Computed values

Compound, Symmetry, Method, Remark, Result
ordered Co2Ge0.5Si0.5, P3m1, DFT-r2SCAN, -, maximum local moment m_max 1.61 μB; saturation magnetisation μ_0M_s 0.80 T; spin polarization ratio at the Fermi energy (absolute value) 30 %; E(lowest non-FM order) − E(FM) 49 meV per magnetic atom
TaFe3Ru4, P-6m2, DFT-r2SCAN, -, maximum local moment m_max 2.79 μB; saturation magnetisation μ_0M_s 0.00 T; spin polarization ratio at the Fermi energy (absolute value) 0.00 %; E(lowest non-FM order) − E(FM) -128 meV per magnetic atom
Bi2FePdO6, Pc, r2SCAN+U+rVV10, -, maximum local moment m_max 3.88 μB; saturation magnetisation μ_0M_s 0.00 T; spin polarization ratio at the Fermi energy (absolute value) 0.00 %; E(lowest non-FM order) − E(FM) -125 meV per magnetic atom
MnGa2Cl8, Pc, r2SCAN+U+rVV10, the magnetic order is undecided, maximum local moment m_max 4.49 μB; saturation magnetisation μ_0M_s 0.21 T; E(lowest non-FM order) − E(FM) 0.0 meV per magnetic atom
Ba4Tc3O12, R-3m, DFT-PBEsol, -, maximum local moment m_max 0.26 μB; saturation magnetisation μ_0M_s 0.01 T; spin polarization ratio at the Fermi energy (absolute value) 29 %
Ni2W2SiO10, Cc, r2SCAN+U, -, maximum local moment m_max 1.71 μB; saturation magnetisation μ_0M_s 0.00 T; E(lowest non-FM order) − E(FM) -3.4 meV per magnetic atom
Ca3Fe4Sn13, Pm-3n, DFT-r2SCAN, the magnetic order is undecided, maximum local moment m_max 2.41 μB; saturation magnetisation μ_0M_s 0.05 T; spin polarization ratio at the Fermi energy (absolute value) 2 %; E(lowest non-FM order) − E(FM) -15 meV per magnetic atom
CoNi2Ge2, C2/c, DFT-r2SCAN, -, maximum local moment m_max 0.97 μB; saturation magnetisation μ_0M_s 0.00 T; spin polarization ratio at the Fermi energy (absolute value) 0.00 %; E(lowest non-FM order) − E(FM) -9 meV per magnetic atom
MoNi2Cu, I4/mmm, DFT-r2SCAN, -, maximum local moment m_max 0.39 μB; saturation magnetisation μ_0M_s 0.28 T; spin polarization ratio at the Fermi energy (absolute value) 27 %; E(lowest non-FM order) − E(FM) 16 meV per magnetic atom
Na2RhSnO6, P21/c, DFT-r2SCAN, -, maximum local moment m_max 1.15 μB; saturation magnetisation μ_0M_s 0.00 T; E(lowest non-FM order) − E(FM) -29 meV per magnetic atom
WMn2B2C, Cmmm, DFT-r2SCAN, -, maximum local moment m_max 1.88 μB; saturation magnetisation μ_0M_s 0.00 T; spin polarization ratio at the Fermi energy (absolute value) 0.00 %; E(lowest non-FM order) − E(FM) -93 meV per magnetic atom
TiGeRuO6, P-1, DFT-r2SCAN, -, maximum local moment m_max 1.02 μB; saturation magnetisation μ_0M_s 0.00 T
Zr2GeO2, I4/mmm, DFT-r2SCAN, the magnetic order is undecided, maximum local moment m_max 0.07 μB; saturation magnetisation μ_0M_s 0.06 T; spin polarization ratio at the Fermi energy (absolute value) 22 %
Sr2TiTaO6, P21/c, r2SCAN+U, -, maximum local moment m_max 0.64 μB; saturation magnetisation μ_0M_s 0.00 T; E(lowest non-FM order) − E(FM) -5 meV per magnetic atom
AlWO2Cl4, C2/m, r2SCAN+U+rVV10, -, maximum local moment m_max 0.39 μB; saturation magnetisation μ_0M_s 0.00 T; E(lowest non-FM order) − E(FM) -2 meV per magnetic atom
Cr3ZnB, P-4m2, DFT-r2SCAN, -, maximum local moment m_max 2.81 μB; saturation magnetisation μ_0M_s 0.00 T; spin polarization ratio at the Fermi energy (absolute value) 0.00 %
ZrW, R-3m, DFT-r2SCAN, -, maximum local moment m_max 0.37 μB; saturation magnetisation μ_0M_s 0.00 T; spin polarization ratio at the Fermi energy (absolute value) 8 %
Fe3Rh4In, P4/mmm, DFT-r2SCAN, -, maximum local moment m_max 3.46 μB; saturation magnetisation μ_0M_s 0.00 T; spin polarization ratio at the Fermi energy (absolute value) 0.00 %; E(lowest non-FM order) − E(FM) -17 meV per magnetic atom
SrMn(CO3)2, P-1, r2SCAN+U, -, maximum local moment m_max 4.24 μB; saturation magnetisation μ_0M_s 0.00 T; E(lowest non-FM order) − E(FM) -3 meV per magnetic atom
Ni2MoO5, P-1, r2SCAN+U, -, maximum local moment m_max 1.68 μB; saturation magnetisation μ_0M_s 0.00 T; E(lowest non-FM order) − E(FM) -14 meV per magnetic atom
Mn4CuGa, P4/mmm, DFT-r2SCAN, -, maximum local moment m_max 3.68 μB; saturation magnetisation μ_0M_s 0.00 T; spin polarization ratio at the Fermi energy (absolute value) 0.00 %; E(lowest non-FM order) − E(FM) -180 meV per magnetic atom
GaCrMoTe4, P3m1, r2SCAN+rVV10, the magnetic order is undecided, maximum local moment m_max 3.57 μB; saturation magnetisation μ_0M_s 0.06 T; spin polarization ratio at the Fermi energy (absolute value) 83 %; E(lowest non-FM order) − E(FM) -67 meV per magnetic atom
MgCoTe3, Pmn21, r2SCAN+rVV10, -, maximum local moment m_max 1.39 μB; spin polarization ratio at the Fermi energy (absolute value) 94 %
ZnMnO2, Cm, r2SCAN+U, -, maximum local moment m_max 4.02 μB; saturation magnetisation μ_0M_s 0.00 T; E(lowest non-FM order) − E(FM) -88.6 meV per magnetic atom